Computed values

## Ta5V5Ge6 in Amm2, Ga substituting for Ge (site 2 of 4), 1 in 12
SevenNet-0 (machine-learned potential) results
substitution energy: 0.32 eV

## MgRhIn2 in Cmcm, (001) surface, 4.2 Å film
r2SCAN results
remark: doubtful
density of states within about 0.2 eV of the Fermi energy: 0.906 states/eV per atom

## Fe3 Sn1 in P6_3/mmc, No. 194
PBEsol results
ΔE_f: 0.01 eV atom⁻¹

## Be1 Cl6 Sb1 Tl1 in P3, No. 143, free-standing 2D crystal, 1L nanosheet
HSE06 results
calculated electronic band gap: 4.08 eV

## Cu1 Pd1 Sc2 in P4/mmm, No. 123, Sc(Cu)^0 center, 32-atom host supercell, chemical potentials taken from the elemental phases
r2SCAN results
E_f: 1.61 eV

## Al2 In1 N2 P1 in Cm, No. 8
HSE06 results
calculated largest gap near E_F: 1.003 eV
calculated E_gap (HOMO-LUMO): 1.003 eV

## L12 Fe3Pt in Pm-3m
HSE12s results
remark: doubtful: the run may have ended in a false, metastable or unconverged electronic or spin state
density of states within about 0.4 eV of the Fermi energy: 0.621 states/eV per atom
spin polarization near the Fermi level: -71.61 %

## Al1 Sc4 Zn3 in R-3m, No. 166, Sc(Zn)^0 center (site 1 of 2), 32-atom host supercell, chemical potentials taken from the elemental phases
r2SCAN results
E_f: 2.01 eV

## ordered In0.25Ga0.75As in Pmm2, No. 25, As(In)^0 center, 32-atom host supercell, chemical potentials taken from the elemental phases
HSE06 results
remark: doubtful: it includes the strain energy of another functional's geometry
E_f: 2.12 eV

## Pd3 V1 in P6_3/mmc, No. 194
r2SCAN results
cell parameter a: 5.473 angstrom
lattice constant c: 4.457 angstrom
crystallographic density D_x: 10.63 g/cc
mean nearest-neighbor separation: 2.703 angstrom
minimum distance between any two atoms: 2.697 angstrom

## (0001)-oriented Mo2 Ta5 surface in R-3m, No. 166, 19.5 Å thick film
LDA results
remark: doubtful: it includes the strain energy of another functional's geometry
specific surface energy: 3.57 J m-2

## Hg1 Mg1 Te6 Zn4 in Cm, No. 8
r2SCAN results
cell parameter a: 16.41 angstrom
lattice parameter b: 4.398 angstrom
lattice constant c: 10.53 angstrom